Within r2SCAN, the (100) InVTi$_2$ surface (P4/mmm, no. 123) (half a plane of Ti termination above VIn) is found to have a vacuum work function of 3.5 eV.

the (001) RhCrTi$_2$ surface (P4/mmm, no. 123) (Ti termination above Cr) was studied in r2SCAN, where its vacuum work function equals 3.6 eV.